Calculated properties

* NaNiO₂ [Cmcm], magnetic moments reversed on every other (110) plane: DFT-PBEsol cell length a 3.015 Å, cell length b 5.019 Å, length of lattice vector c 10.42 Å, crystal density 4.798 g/cc, average distance from each atom to its closest neighbor 2.006 Å [observed: NaNiO2 (monoclinic low-temperature form, C2/m): density = 4.72 g/cm³]
* La₄PbSb₂ [I4̄2d], +0.8% (001) biaxial strain: DFT-PBE cell length a 9.853 Å, length of lattice vector c 9.745 Å, crystal density 7.065 g/cc, average distance from each atom to its closest neighbor 3.248 Å, shortest La–neighbor distance in the first coordination shell 3.238 Å, d_max from La to its first coordination shell 3.823 Å
* KAlTe₂ [I4/mcm], -1% (001) biaxial strain: DFT-PBEsol cell length a 8.420 Å, length of lattice vector c 6.922 Å, crystal density 4.349 g/cc, average distance from each atom to its closest neighbor 2.854 Å, shortest Al–neighbor distance in the first coordination shell 2.652 Å, d_max from Al to its first coordination shell 2.652 Å
* NaCuHgTe₂ [P4̄m2]: DFT-PBEsol cell length a 4.544 Å, length of lattice vector c 6.722 Å, crystal density 6.487 g/cc, average distance from each atom to its closest neighbor 2.812 Å
* GaBNP [P3m1], at 6 gigapascals: r2SCAN+rVV10 cell length a 2.548 Å, length of lattice vector c 8.540 Å, crystal density 4.339 g/cc, average distance from each atom to its closest neighbor 2.010 Å, shortest Ga–neighbor distance in the first coordination shell 2.548 Å, d_max from Ga to its first coordination shell 2.725 Å
* Al2SSe2 [P3m1], at 3 GPa: PBE+D3(BJ) cell length a 3.548 Å, length of lattice vector c 8.727 Å, crystal density 4.257 g/cc, average distance from each atom to its closest neighbor 2.426 Å, average distance from the Al site to its 6 nearest neighbors 2.527 Å
* Tm2MnB2 [Pnma]: DFT-PBE cell length a 6.538 Å, cell length b 5.099 Å, length of lattice vector c 10.01 Å
* alpha-GaN, +1.6% (112̄0) biaxial strain: DFT-PBEsol cell length a 3.213 Å, length of lattice vector c 5.268 Å, crystal density 5.979 g/cc, average distance from each atom to its closest neighbor 1.955 Å, shortest N–neighbor distance in the first coordination shell 1.955 Å, d_max from N to its first coordination shell 1.975 Å [observed: unstrained GaN (P63mc): density = 6.087 g/cm³; unstrained GaN (hexagonal, P63mc): a = 3.19, c = 5.18 Å]